Computed values

| Crystal | Symmetry | Method | Remark | Result |
|---|---|---|---|---|
| monoclinic Rb4P2S6·6H2O | No. 14 | r2SCAN | - | minimum H–O interatomic distance 0.98 angstrom; minimum P–S interatomic distance 2.03 angstrom; minimum Rb–O interatomic distance 2.89 angstrom |
| orthorhombic Mg6InGa6 | No. 71 | r2SCAN | metallic, and in good metals electrons carry most of the heat | B/G 3.74; longitudinal speed of sound 4.02 km/s; transverse sound velocity 1.79 km/s; average sound velocity 2.01 km/s; TD 221 K; κ_min 0.57 W/(m K) |
| trigonal ordered Mg0.2Zn0.8O | No. 156 | r2SCAN | - | effective mass of conduction electrons within the a–b plane 0.24 m0; me*[001] 0.51 m0 |
| monoclinic La4GeTeSe2 | No. 10 | r²SCAN+rVV10 | - | ρλ along the worst axis 28.8 ×10⁻¹⁶ Ω m² |